Calculated properties

crystal, symmetry, system, functional, result
ordered AlAs₀.₈Sb₀.₂, "I-4, #82", +0.8% strain applied along the [001] axis, r²SCAN, avg. transverse strain ε_T -0.254 %
ordered Mg₀.₅Zn₀.₅S₀.₅Se₀.₅, "R3m, #160", P = 1.5 GPa, r²SCAN, unit-cell edge length a 3.970 Å; cell parameter along the c axis 39.08 Å; ρ 3.748 g/cm³; average nearest-neighbor distance 2.399 Å; shortest center-to-vertex distance in the Zn coordination polyhedron 2.322 Å; maximum first-shell bond length around zinc 2.439 Å